DFT results

| Compound | System | Functional | Isotropic ¹⁷O hyperfine coupling a [MHz] | Axial ¹⁷O hyperfine coupling b (A∥ = a + 2b) [MHz] | Quadrupole coupling eQVzz/h of ¹⁷O [MHz] | Net spin on the atom (in its Voronoi cell) [electrons] |
|---|---|---|---|---|---|---|
| α-aluminum(III) oxide | interstitial Mo atom (Mo<sub>i</sub>), charge +1, spin 1/2, about Ci symmetry, nucleus: O with 4 Al at 1.88 to 2.14 Å and 1 Mo at 2.12 Å, 2.12 Å from the atom with the most spin, mean of 2 alike | DD-PBE0 on HSE06 geometries | 1.52 | -3.87 | 1.67 | 0.034 |